Computed values

Compound & System & Method & Remark & Principal ⁶⁹Ga hyperfine value (smallest in size) [MHz] & Principal ⁶⁹Ga hyperfine value (middle in size) [MHz] & Principal ⁶⁹Ga hyperfine value (largest in size) [MHz] \\
\hline
α-GaN & O–Fe defect pair (O_N–Fe_Ga), charge 0, spin 2, about Cs symmetry, nucleus: Ga with 4 N at 1.92 to 1.96 Å, 3.09 Å from the atom with the most spin, mean of 2 alike & HSE06 & the isotropic part lacks core polarization & 6.96 & 7.81 & 9.51 \\